Computed values

Q: What does LDA give for the (11-20) surface of CaIrGaAl (space group R3m) (17.1-Å-thick slab)?
A: The work function is 4.27 eV.

Q: What does r²SCAN give for the (010) surface of Sc2FeSi2 (space group C2/m) (7.9-Å-thick slab)?
A: The work function is 4.02 eV.

Q: What does r²SCAN give for the (100) surface of NiIn3 (space group P4_2/mnm) (6.8-Å-thick slab)?
A: The work function is 4.13 eV.

Q: What does HSE give for the (100) surface of SrIn5 (space group Cmmm) (4.7-Å-thick slab) (remark: doubtful)?
A: The work function is 3.66 eV.

Task: estimate the r²SCAN result for the (001) surface of Y3Fe4Ga4 (space group I-43m) (10.9-Å-thick slab) (remark: doubtful).
Answer: work function 4.66 eV

Task: estimate the r²SCAN result for the (110) surface of RuSn (space group Pm-3m) (9.0-Å-thick slab) (remark: doubtful).
Answer: work function 4.62 eV

Task: estimate the HSE result for the (110) surface of V2Pd3 (space group I4/mmm) (3.8-Å-thick slab).
Answer: work function 4.39 eV

Task: estimate the HSE result for a 2D sheet of GeSbTe3 (space group P2_1/m) (2-layer).
Answer: work function 5.05 eV

Task: estimate the r²SCAN result for the (101) surface of Rb2TcCl2Br4 (space group I4/mmm) (11.7 Å film).
Answer: work function 5.34 eV

Q: What does r²SCAN give for the (110) surface of InNiBi (space group F-43m) (11.2-Å-thick slab)?
A: The work function is 4.28 eV.

Task: estimate the LDA result for a (11-20)-cut slab of ordered YAs0.5Sb0.5 (approximately 8 Å thick, indexed in the ordered unit cell, with Lu on the outermost Y sites).
Answer: work function 4.23 eV

Task: estimate the r²SCAN result for the (0001) surface of Fe3In (space group P63/mmc) (8.4 Å film).
Answer: work function 4.53 eV

Task: estimate the vdW-DF3-opt2 result for a (11-20) film of Mo2C (about 10 Å thick).
Answer: work function 4.37 eV

Q: What does GGA-PBEsol give for the (001) surface of Ag2PO4 (space group Fddd) (11.8-Å-thick slab)?
A: The work function is 7.10 eV.

Q: What does r²SCAN+SOC give for the (001) surface of SrLaCo (space group Cmcm) (5.9 Å film)?
A: The work function is 2.43 eV.

Q: What does r²SCAN give for the (010) surface of Au2Ag6Sb (space group Immm) (4.3-Å-thick slab) (remark: doubtful)?
A: The work function is 4.06 eV.